Computed values

When GaBa3N3HF in P-1, triclinic is calculated with a learned potential, on a structure that the potential relaxed and DFT didn't, the volume of the MLFF-optimized structure without DFT optimization is 17.99 Å3/atom, the ΔEf with both energy and relaxation from an ML potential instead of DFT is -1.234 eV/atom and the ML-potential decomposition energy (negative if stable, structure relaxed by the potential and not by DFT) is 43 meV/atom.